Formula	Symmetry	Functional	Total magnetic moment per atom [μB per atom]
Ir2Lu3Ge3	#63	r2SCAN meta-GGA	0.00
Ni6VSi	#123	r2SCAN meta-GGA	0.05
PbHgSr	#194	r2SCAN meta-GGA	0.00
GaCuSe2	#26	HSE06 hybrid DFT	0.00